When monoclinic Pt$_4$Bi$_3$Sb$_5$ in No. 6 is calculated with r²SCAN, the bulk modulus K is 102 GPa.
When orthorhombic TaRu$_2$ in No. 62 is calculated with r²SCAN, the bulk modulus K is 281 GPa.
When hexagonal GaTaW$_{11}$Se$_6$S$_{18}$ in No. 193 is calculated with r2SCAN+rVV10, the bulk modulus K is 43 GPa.
We ran r²SCAN on monoclinic CsLiBa$_2$TiNb$_2$O$_{10}$ in No. 12 and found that its bulk modulus K is 70 GPa.